{"compound": "rhombohedral Ti2CN", "space_group": "No. 166", "system": "neutral missing N atom (v(N)), calculated in a cell of 32 atoms", "method": "r²SCAN", "electronic density of states near the Fermi level (within about 0.4 eV) [states/eV per atom]": 0.321}